Q: What does r2SCAN meta-GGA give for the (001) surface of Li3In17N18 in Pm (remark: may be polar)?
A: The surface energy is 1.39 J m⁻².

Q: What does r2SCAN+rVV10 give for Ac5AgS4 in P4/mmm, tetragonal?
A: The E_f is -1.87 eV/atom.

Task: estimate the DFT (PBEsol) result for Hf4VTe4 in I4/m, tetragonal.
Answer: average volume per atom 22.6 Å3/atom

Task: estimate the r2SCAN meta-GGA result for BeGeAs2 in Pca2_1, orthorhombic.
Answer: average volume per atom 19.8 Å3/atom

Q: What does r2SCAN meta-GGA give for the (001) facet of YBi12Cu6O14Se6 in P4mm, tetragonal (remark: on the Cu side of (001), next to Cu)?
A: The r2SCAN activation energy for CO2 dissociation from the gas phase is 0.72 eV, the dissociation barrier of adsorbed CO2 (r2SCAN) is 0.84 eV, the r2SCAN TS energy for CO2 dissociation relative to the gas-phase molecule and clean surface is 0.72 eV and the r²SCAN co-adsorption energy of adjacent CO2 fragments is 0.32 eV.

Q: What does r2SCAN meta-GGA give for Sc6Hf2CrC8 in P-31m?
A: The E_f is -0.52 eV/atom.

Task: estimate the r2SCAN meta-GGA result for YPt3Be2 in P6/mmm, hexagonal.
Answer: shear modulus G 103 GPa and Young's modulus 259 GPa

Q: What does r2SCAN meta-GGA give for the (111) surface of full-Heusler Fe2TiGe in Fm-3m (no spin) (remark: may be polar)?
A: The surface energy is 3.20 J m⁻².

Task: estimate the r2SCAN meta-GGA result for Sc2Ga4O9 in C2/m.
Answer: shear modulus G 70 GPa and Young's modulus 185 GPa

Task: estimate the r2SCAN meta-GGA result for K2ZnSb(SH)S3 in P-1, triclinic.
Answer: average volume per atom 24.8 Å3/atom

Task: estimate the r2SCAN meta-GGA result for the (100) facet of Zr6ReZn5 in Cmmm, orthorhombic.
Answer: work function Φ 4.11 eV

Task: estimate the r2SCAN meta-GGA result for NaTi2N3 in P-3m1, trigonal.
Answer: average volume per atom 10.6 Å3/atom